Calculated properties

## suspended 6-cation-layer-thick TiO2 membrane cut parallel to the (112) plane of anatase (I41/amd), at -2% biaxial strain, bare
one-shot HSE06 on r²SCAN+rVV10 orbitals and geometries results
remark: not checked against measurements; one-shot gaps come out too wide in this compound; the k-mesh can miss a band edge
average electron affinity (EA) of the top and bottom surfaces: 4.65 eV
computed energy band gap (counting any surface states): 4.21 eV

## free-standing HfO2 slab (parent phase: polar orthorhombic Pca21, orientation: (101), cation layers: 8), polar axis c, 1×2 cell, with 3 × (OH⁻ added on the positive face and H⁺ added on the negative face) per 73 Å² cell
r²SCAN+rVV10 results
remark: not checked against measurements; sensitive to the arrangement of H; the k-mesh can miss a band edge
electron affinity E_vac − E_C (bulk E_C, surface with positive bound polarization charge): 1.71 eV
electron affinity from the bulk CBM at the negative polar surface: 0.88 eV

## a free-standing (011) film of 8 cation layers cut from polar orthorhombic (Pca21) ZrO2, polar axis c, with 1 × (OH⁻ added on the positive face and H⁺ added on the negative face) per 38 Å² cell
one-shot HSE06 on r²SCAN+rVV10 orbitals and geometries results
remark: not checked against measurements; sensitive to the arrangement of H; the k-mesh can miss a band edge
electron affinity E_vac − E_C (bulk E_C, surface with positive bound polarization charge): 2.40 eV
electron affinity from the bulk CBM at the negative polar surface: 1.26 eV

## free-standing Hf0.5Zr0.5O2 slab (parent phase: polar orthorhombic Pca21, orientation: (111), cation layers: 3), polar axis c, Hf and Zr in alternate planes, bare
HSE06 on r²SCAN+rVV10 geometries results
remark: not checked against measurements; the k-mesh can miss a band edge
electron affinity E_vac − E_C (bulk E_C, surface with positive bound polarization charge): 1.93 eV
electron affinity from the bulk CBM at the negative polar surface: 2.87 eV

## a free-standing (001) film of 6 cation layers cut from rutile (P42/mnm) GeO2, bare
r²SCAN+rVV10 results
remark: not checked against measurements; the k-mesh can miss a band edge
electron affinity (EA) based on the bulk conduction band edge, averaged over the top and bottom surfaces: 4.86 eV

## C2/m β-Ga2O3 as a free-standing (-201) film of 6 cation layers, indexed on a 12.2 × 3.0 × 5.8 Å cell, at +2% biaxial strain, bare
one-shot HSE06 on r²SCAN+rVV10 orbitals and geometries results
remark: not checked against measurements; the k-mesh can miss a band edge
electron affinity (EA) based on the bulk conduction band edge, averaged over the top and bottom surfaces: 5.13 eV